Within r2SCAN+rVV10, NaHfReH₆ in F-43m, cubic is found to have a V/N of 8.4 Å³/atom.
Tl₃(TeO₃)F in R3, rhombohedral was studied in r2SCAN, where its V/N equals 21.9 Å³/atom.